sodium yttrium borohydride in C2221, orthorhombic by DFT-r2SCAN → zz component of the Na electric-field-gradient tensor in its principal axis system -0.79 ×10²¹ V/m², (V_xx − V_yy)/V_zz at the Na site 0.65, unsigned quadrupole coupling constant (QCC) of Na 1.99 MHz, highest nuclear quadrupole resonance frequency of sodium 1.07 MHz, zz component of the Y electric-field-gradient tensor in its principal axis system -1.47 ×10²¹ V/m², (V_xx − V_yy)/V_zz at the Y site 0.44
Ba6Rh2PtAg in R3 by DFT-r2SCAN → number of electrons in occupied 5p states per Ba atom 6.0, mean energy of the filled barium 5p states measured from the Fermi level -13.89 eV, number of electrons in occupied 4d states per Rh atom 9.1, mean energy of the filled rhodium 4d states measured from the Fermi level -1.56 eV, number of electrons in occupied 5d states per Pt atom 9.5, mean energy of the filled platinum 5d states measured from the Fermi level -2.84 eV